[PBE+D3(BJ)] Ca3Ag3As2P in P-62m (remark: doubtful: it includes the strain energy of another functional's geometry): energy of mixing from CaAgAs and CaAgP in the P-62m structure = 5.106 meV/atom